1. monoclinic K$_{3}$Cd$_{2}$IrO$_{6}$ [C2/m]: r²SCAN (remark: the magnetic order is undecided) magnetic moment per atom 0.00 μ_B/atom
2. BiOF [P4/mmm]: GGA-PBE magnetic moment per atom 0.00 μ_B/atom
3. Fe3Cr2F15 [C2/c]: r2SCAN+U magnetic moment per atom 0.00 μ_B/atom
4. tetragonal KAu$_{5}$S$_{4}$ [I4/m]: HSE06 magnetic moment per atom 0.00 μ_B/atom
5. orthorhombic K$_{2}$CaMgP$_{2}$ [Ibam]: r2SCAN+rVV10 magnetic moment per atom 0.00 μ_B/atom
6. triclinic KNaNi$_{2}$O$_{4}$ [P-1]: r2SCAN+U magnetic moment per atom 0.00 μ_B/atom
7. tetragonal Zr$_{3}$Te [I-4]: r²SCAN magnetic moment per atom 0.00 μ_B/atom
8. tetragonal CrF$_{2}$ [P4$_{2}$/mnm]: r2SCAN+U magnetic moment per atom 1.33 μ_B/atom
9. cubic NaPrTe$_{2}$ [Fd-3m]: GGA-PBE (remark: 4f moments left out) magnetic moment per atom 0.00 μ_B/atom
10. orthorhombic Rb$_{2}$MoSe$_{4}$ [Pnma]: r2SCAN+rVV10 magnetic moment per atom 0.00 μ_B/atom
11. cubic Cs$_{2}$TlMoF$_{6}$ [Fm-3m]: r²SCAN magnetic moment per atom 0.30 μ_B/atom
12. tetragonal ZrGeSb [P4/nmm]: r²SCAN magnetic moment per atom 0.00 μ_B/atom
13. orthorhombic EuAu$_{2}$In [Cmcm]: GGA-PBE magnetic moment per atom 0.00 μ_B/atom
14. rhombohedral CaSi(BO$_{3}$)$_{2}$ [R-3]: r²SCAN magnetic moment per atom 0.00 μ_B/atom
15. Cs3W2Cl9 [R3m]: GGA-PBE magnetic moment per atom 0.00 μ_B/atom
16. tetragonal ThO$_{2}$ [P4/nmm]: GGA-PBE magnetic moment per atom 0.00 μ_B/atom
17. SnI2F2 [Cmce]: r2SCAN+rVV10 magnetic moment per atom 0.00 μ_B/atom
18. triclinic RbCuFeF$_{6}$ [P1]: r²SCAN magnetic moment per atom 0.00 μ_B/atom
19. hexagonal YbRe$_{2}$ [P6$_{3}$/mmc]: r²SCAN magnetic moment per atom 0.00 μ_B/atom
20. cubic KTeO$_{3}$ [Fm-3m]: r2SCAN+rVV10 magnetic moment per atom 0.00 μ_B/atom
21. cubic HfAuAl [F-43m]: HSE06 magnetic moment per atom 0.00 μ_B/atom
22. monoclinic SrZr$_{2}$N$_{2}$Br$_{4}$ [P2$_{1}$/m]: r2SCAN+rVV10 magnetic moment per atom 0.00 μ_B/atom
23. cubic NaRa$_{2}$IO$_{6}$ [Fm-3m]: r²SCAN magnetic moment per atom 0.00 μ_B/atom
24. monoclinic Ho$_{2}$OsGe$_{2}$ [C2/m]: r²SCAN (remark: 4f moments left out) magnetic moment per atom 0.00 μ_B/atom